First-principles data

Ge$_{2}$LaMnPd (I$\bar{4}$m2, No. 119) | BEEF-vdW | magnetic moment per atom 0.78 μ_B/atom
NiPtGe (F-43m), on the lattice of PdPtGe | PBEsol+SOC | magnetic moment per atom 0.00 μ_B/atom
NbW$_4$TiC$_6$ (P$\bar{6}$m2, no. 187) | PBEsol | magnetic moment per atom 0.04 μ_B/atom
MnPt$_{7}$ (Fm$\bar{3}$m, No. 225) | AM05+SOC (remark: not the ground state) | magnetic moment per atom 0.62 μ_B/atom
AgCoSc$_{2}$ (P4/mmm, No. 123), at 6 GPa | r2SCAN+SOC | magnetic moment per atom 0.15 μ_B/atom
AuMnSb (P4/nmm, No. 129) | PBEsol+SOC (remark: not the ground state) | magnetic moment per atom 1.04 μ_B/atom
Co$_{9}$Cu$_{2}$Pd (Immm, No. 71) | r²SCAN | magnetic moment per atom 1.46 μ_B/atom
Mn$_{2}$ScSi$_{2}$ (I4/mmm, No. 139) | LDA | magnetic moment per atom 0.67 μ_B/atom
BaIrO$_{6}$Si (P312, No. 149) | mBEEF | magnetic moment per atom 0.29 μ_B/atom
Na$_{3}$O$_{4}$U (I4/mmm, No. 139) | TPSSh | magnetic moment per atom 0.12 μ_B/atom
BaIr (R$\bar{3}$m, No. 166), at 4 GPa | r²SCAN (remark: doubtful) | magnetic moment per atom 0.00 μ_B/atom
MnS$_{4}$Sn (P2/m, No. 10), sheared by +3% between the [010] and [001] axes | MS-PBEl | magnetic moment per atom 0.50 μ_B/atom
F$_{6}$FeMg (R$\bar{3}$, No. 148) | r²SCAN (remark: doubtful: two programs disagree under PBEsol) | magnetic moment per atom 0.50 μ_B/atom
MnS$_{8}$Ta$_{3}$ (R$\bar{3}$m, No. 166) | r2SCAN+rVV10 | magnetic moment per atom 0.35 μ_B/atom
AgCo$_{4}$Ta (F$\bar{4}$3m, No. 216) | optB86b-vdW | magnetic moment per atom 0.48 μ_B/atom
OsNO2F6 (Cmmm), at 6 GPa | optB88-vdW | magnetic moment per atom 0.30 μ_B/atom
Fe5Ga (Cmmm) | r²SCAN | magnetic moment per atom 2.19 μ_B/atom
Ba$_{3}$Mn$_{2}$O$_{5}$ (Immm, No. 71) | HSE06 (remark: not the ground state) | magnetic moment per atom 0.69 μ_B/atom
MnPdSi$_{2}$Sr (F222, No. 22) | optB86b-vdW | magnetic moment per atom 0.50 μ_B/atom
BaKO$_{6}$V$_{2}$ (Fm$\bar{3}$m, No. 225), lattice fixed to that of KBaTa$_{2}$O$_{6}$ | GAM | magnetic moment per atom 0.10 μ_B/atom
AlNiRuTi (F$\bar{4}$3m, No. 216), lattice fixed to that of TiFeNiAl | HSE06 | magnetic moment per atom 0.25 μ_B/atom
MnZnO2 (P-4m2) | vdW-DF-cx | magnetic moment per atom 1.25 μ_B/atom
O$_{4}$Pb$_{2}$V (I4/mmm, No. 139), lattice fixed to that of Ba$_{2}$VO$_{4}$ | HSE06 | magnetic moment per atom 0.14 μ_B/atom
Ag$_{4}$CoNi (P4/mmm, No. 123) | HSE06 | magnetic moment per atom 0.55 μ_B/atom